Within r2SCAN+rVV10, tetragonal Ta2Cr (I4/mmm) is found to have a largest atomic moment of 0.58 μB, a magnetisation of 0.10 T, a size of the spin polarisation at Fermi level of 36 % and a lead of parallel spins over the best other order of 8 meV per magnetic atom. The (20-1) surface of triclinic Sr8RhZr7O24 (P-1) was studied in r²SCAN, where its surface energy equals 1.25 J/m2.